CeIrBe [P4/nmm] by DFT (r2SCAN) (remark: the magnetic order is undecided) -> magnetic moment 0.00 μB per atom
FeCu3Sb2 [I-42d] by DFT (r2SCAN) -> largest atomic moment 3.03 μB, magnetisation 0.00 T, size of the spin polarisation at Fermi level 0.0 %, lead of parallel spins over the best other order -201 meV per magnetic atom
tetragonal NiCuHg4 [P4/mmm] by DFT (r2SCAN) -> formation energy 0.08 eV per atom
orthorhombic BaSrPb [Pnma] by r²SCAN+rVV10 -> formation energy -0.76 eV per atom